Computed values

triclinic ScICl (space group #1), (001) plane strained biaxially by +1.5% by r2SCAN+D3(BJ) → volume 29.5 Å³/atom